Simulation summary

Within GGA-PBE, MgCd2Te3 (P3m1, trigonal) is found to have a calculated band gap of 1.1 eV.
Within rev-vdW-DF2, ZnGaAlO4 (Imma, orthorhombic) (+4.5% equibiaxial strain in (100)) is found to have a calculated smallest direct gap of 2.491 eV.